Calculated properties

Q: What does r²SCAN+rVV10 give for a single Ti adatom on Cu(111) under 3% of biaxial tension?
A: The distance to the nearest Cu atom (at its lowest site) is 2.47 Å, the height above the clean surface's outermost atom (at its lowest site) is 1.89 Å, the Bader charge (at its lowest site) is 0.95 e and the magnitude of its Hirshfeld spin moment (at its lowest site) is 1.89 μB.